Simulation summary

[r2SCAN] Sb substituting for Si at the coincidence interface of B20 CoSi(001) with Ta-terminated WC-type TaN(0001), solute replacing Si, d = 1.5 Å from the interface plane, solute density 1/1.54 nm⁻², coincidence cell 8:21, twist 0°, ε(TaN) = -0.5%, -1.5% (remark: not checked against measurements; an idealized interface, with no sites tried inside the TaN; the host has moments that may be an artifact; the interface was relaxed in a higher electronic state): E_seg relative to a substitutional site in bulk CoSi (negative if bound) = -1.09 eV
[r2SCAN] P substituting for Co at the coincidence interface of B20 CoSi(001) with O-terminated α-quartz SiO2(0001), substituting for Co 1.8 Å from the interface plane, one solute atom per 1.54 nm², matched at 8:7 surface cells, rotated by 0°, SiO2 strained by 2.9% and 1.8% (remark: not checked against measurements; an idealized interface, with no sites tried inside the SiO2; the partner has distorted; the host has moments that may be an artifact; the interface was relaxed in a higher electronic state): E_seg relative to a substitutional site in bulk CoSi (negative if bound) = -4.83 eV